Simulation summary

film of Ru₅Si₃ (010) on BaZrO₃ (100); r2SCAN+rVV10 (remark: this method failed a lab check: work of separation); separation work 1.84 J/m^2
Pm-3m MgAu(110) on F-43m BAs(110); r2SCAN+rVV10 (remark: this method failed a lab check: work of separation); separation work 1.59 J/m^2
film of SiO₂ (001) [I-42d] on RuSi (100); r2SCAN+rVV10; separation work 2.63 J/m^2; shortest interatomic distance across the interface 1.70 Å; interfacial dipole energy 3.52 eV
W (110) coating on anti-anatase-type Mo₂N (001); r2SCAN+rVV10; ideal work of separation (W_sep) 4.53 J/m^2; work of adhesion (limited to the metal's work of cohesion) 4.53 J/m^2; contact angle 81 deg; interfacial separation 2.19 Å
film of Ge₄As₂Te₇ (0001) on Ba₄Ta₂O₉ (0001); r2SCAN+rVV10; separation work 0.22 J/m^2; shortest interatomic distance across the interface 3.49 Å; interfacial dipole energy 0.55 eV
film of ZrMo₂ (111) on ZrCl₂ (0001); r2SCAN+rVV10 (remark: this method failed a lab check: work of separation); separation work 0.54 J/m^2
film of InSe (0001) [P6₃/mmc] on AlGaN₂ (010) [wurtzite (10-10)]; r2SCAN+rVV10; separation work 0.36 J/m^2; shortest interatomic distance across the interface 2.94 Å; interfacial dipole energy -0.36 eV
film of Ca₃GeO (001) on Ca₃PN (110); r2SCAN+rVV10; separation work 1.98 J/m^2; shortest interatomic distance across the interface 2.32 Å; interfacial dipole energy 0.78 eV
Sb (0001) coating on rock salt-type HfN (110); r2SCAN+rVV10; ideal work of separation (W_sep) 1.58 J/m^2; work of adhesion (limited to the metal's work of cohesion) 0.60 J/m^2; contact angle 0 deg; interfacial separation 2.53 Å
film of MoSi₂ (001) on ZrSiSe (001); r2SCAN+rVV10; separation work 0.78 J/m^2; shortest interatomic distance across the interface 2.60 Å; work function difference (MoSi₂ minus ZrSiSe) -0.28 eV
film of SrRuO₃ (010) on AlGaAs₂ (001) [zincblende (100)]; r2SCAN+rVV10 (remark: this method failed a lab check: work of separation); separation work 1.96 J/m^2
Fd-3m ZnGa2O4(110) on F-43m GaSb(110); r2SCAN+rVV10; separation work 1.08 J/m^2; shortest interatomic distance across the interface 1.93 Å; interfacial dipole energy 0.24 eV
film of ZnSiO₃ (110) on SrZnF₄ (101); r2SCAN+rVV10; separation work 1.21 J/m^2; shortest interatomic distance across the interface 1.88 Å; interfacial dipole energy 1.72 eV
film of PdGe (011) on V₃Sn (111); r2SCAN+rVV10; separation work 3.56 J/m^2; shortest interatomic distance across the interface 2.38 Å; work function difference (PdGe minus V₃Sn) 0.67 eV
film of CaAg (010) on BaSi₂O₅ (100); r2SCAN+rVV10 (remark: this method failed a lab check: work of separation); separation work 0.82 J/m^2
film of ThNi₂ (10-10) on Pd₃S (001); r2SCAN+rVV10; separation work 3.87 J/m^2; shortest interatomic distance across the interface 2.16 Å; work function difference (ThNi₂ minus Pd₃S) -0.02 eV
film of TiS₃ (001) on MgF₂ (100); r2SCAN+rVV10; separation work 0.19 J/m^2; shortest interatomic distance across the interface 3.05 Å; interfacial dipole energy 0.00 eV
C2/m GaTe(20-1) on R-3m Sr2NI(10-14); r2SCAN+rVV10; separation work 0.26 J/m^2; shortest interatomic distance across the interface 3.31 Å; interfacial dipole energy 0.35 eV
film of Cr₃C₂ (001) on monoclinic Al₂O₃ (100); r2SCAN+rVV10 (remark: this method failed a lab check: work of separation); separation work 1.73 J/m^2
Ni (111) coating on rhombohedral trifluoride-type AlF₃ (10−10); r2SCAN+rVV10 (remark: this method failed a lab check: a work of adhesion's change between two substrates); ideal work of separation (W_sep) 0.26 J/m^2; work of adhesion (limited to the metal's work of cohesion) 0.26 J/m^2; contact angle 153 deg
film of WO₃ (001) on Bi₄Ge₃O₁₂ (100); r2SCAN+rVV10; separation work 0.61 J/m^2; shortest interatomic distance across the interface 1.86 Å; interfacial dipole energy -0.99 eV
film of Pt (100) on Nb₃Te₄ (10-10); r2SCAN+rVV10; separation work 2.42 J/m^2; shortest interatomic distance across the interface 2.51 Å
film of TiSe (10-10) on MgO (100); r2SCAN+rVV10 (remark: this method failed a lab check: work of separation); separation work 0.38 J/m^2
film of As₂Te₃ (001) on Ga₂AsP (001) [zincblende (100)]; r2SCAN+rVV10; separation work 0.79 J/m^2; shortest interatomic distance across the interface 2.39 Å; interfacial dipole energy -0.28 eV